Crystal, Space group, Functional, Result
CsSbO3, R-3, r2SCAN meta-GGA, mean atomic volume 20.0 Å^3/atom
MgB16N16, P-6m2, r2SCAN meta-GGA, formation energy per atom -1.27 eV/atom
HfZrI8, P-1, HSE06 hybrid DFT, theoretical band gap Eg 2.69 eV
Li18Be8O17, C2, r2SCAN meta-GGA, D_calc 2.31 g/cm3; cohesive energy 4.82 eV/atom